DFT results

When AlScN$_2$ in #166 is calculated with revPBE, the harmonic mean of the directional hole effective masses is 0.487 m0.
When magnesium metasilicate (MgSiO$_3$) in #12 is calculated with DFT-LDA (remark: doubtful), the harmonic mean of the directional hole effective masses is 7.474 m0.
When magnesium phosphide (Mg$_3$P$_2$) in #164 is calculated with r2SCAN+D3(BJ), the harmonic mean of the directional hole effective masses is 0.352 m0, the G$_H$ is 33.93 GPa, the Young's modulus (Voigt–Reuss–Hill average) is 87.52 GPa, the C$_{11}$ is 130.9 GPa and the C$_{12}$ is 59.48 GPa.
We ran DFT-LDA on Al$_4$Se$_3$S in #156 (-1.5% (0001) biaxial strain) and found that its harmonic mean of the directional hole effective masses is 0.433 m0.
We ran GGA-PBEsol on Zn$_4$CdSe$_5$ in #119 (-1% (100) biaxial strain) and found that its harmonic mean of the directional hole effective masses is 0.208 m0, its strain-induced change in total energy is 1.808 meV atom⁻¹ and its average in-plane normal stress (+ tensile, − compressive) is -1.122 GPa.
When SnZnGe$_2$O$_7$ in #5 is calculated with r²SCAN, the harmonic mean of the directional hole effective masses is 2.339 m0.
When a sheet of GaN is calculated with GGA-PBEsol, the harmonic mean of the directional hole effective masses is 1.187 m0.
We ran rSCAN on Ti$_2$ZrPb$_3$O$_9$ in #6 (remark: doubtful) and found that its harmonic mean of the directional hole effective masses is 0.558 m0.
We ran GGA-PBE on GeSiO$_4$ in #4 (+2.25% [001]/[010] shear strain) (remark: doubtful) and found that its harmonic mean of the directional hole effective masses is 2.857 m0.
When lanthanum aluminum oxide (LaAlO$_3$) in #140 (+1.5% [110]/[001] shear strain) is calculated with r²SCAN (remark: doubtful), the harmonic mean of the directional hole effective masses is 1.535 m0.
We ran GGA-PBE on AlGaLi$_2$O$_4$ in #20 (-1% (001) biaxial strain) and found that its harmonic mean of the directional hole effective masses is 2.829 m0, its strain-induced change in total energy is 1.156 meV atom⁻¹ and its average in-plane normal stress (+ tensile, − compressive) is -1.407 GPa.
We ran GGA-PBE on hafnium dioxide (HfO$_2$) in #29 (+2% (001) biaxial strain) and found that its harmonic mean of the directional hole effective masses is 1.984 m0 and its average in-plane normal stress (+ tensile, − compressive) is 7.349 GPa.
We ran PW91 on rutile TiO2 in P42/mnm (at 3 GPa) and found that its harmonic mean of the directional hole effective masses is 2.736 m0. As measured, TiO2 (anatase, I41/amd) at ambient pressure has a hole mass of 0.8 m_e.
We ran r²SCAN on Al$_3$InP$_2$As$_2$ in #25 and found that its harmonic mean of the directional hole effective masses is 0.294 m0.
We ran GGA-PBEsol on Sr$_2$RbAsI$_2$ in #187 and found that its harmonic mean of the directional hole effective masses is 0.753 m0, its G$_H$ is 13.13 GPa, its Young's modulus (Voigt–Reuss–Hill average) is 33.18 GPa, its C$_{11}$ is 39.44 GPa and its C$_{12}$ is 18.21 GPa.
When CdZnTe2 in P3m1 (+1.5% biaxial strain in the (0001) plane, other dimensions held) is calculated with mBJ, the harmonic mean of the directional hole effective masses is 0.374 m0.
When Y$_{2}$HfTiO$_{7}$ in Cm, No. 8 (ε$_{biax}$ = +1% in the (100) plane, all other strains zero) is calculated with GGA-PBE, the harmonic mean of the directional hole effective masses is 1.535 m0.
When Hf$_2$LaNaO$_6$ in #123 is calculated with LAK (remark: doubtful), the harmonic mean of the directional hole effective masses is 1.426 m0.
We ran DFT-LDA on CuNaTe in #129 and found that its harmonic mean of the directional hole effective masses is 0.231 m0.
When LiGaO2 in P4/mmm (-0.8% uniaxial strain along [001]) is calculated with DFT-LDA, the harmonic mean of the directional hole effective masses is 1.133 m0, the strain-induced change in total energy is 0.944 meV atom⁻¹ and the tension-positive uniaxial stress is -4.574 GPa.
When YAlGa2N4 in R3m is calculated with GGA-PBEsol, the harmonic mean of the directional hole effective masses is 0.651 m0.
We ran revPBE on Al$_2$PAs in #160 and found that its harmonic mean of the directional hole effective masses is 0.285 m0.
We ran GGA-PBEsol on Hf$_2$SrBaO$_6$ in #123 (in the BaSrTi$_2$O$_6$ lattice) (remark: doubtful) and found that its harmonic mean of the directional hole effective masses is 0.558 m0.
When Cu$_2$Li$_2$NCl in #71 (+1.5% (010) biaxial strain) is calculated with GGA-PBEsol (remark: doubtful), the harmonic mean of the directional hole effective masses is 1.373 m0.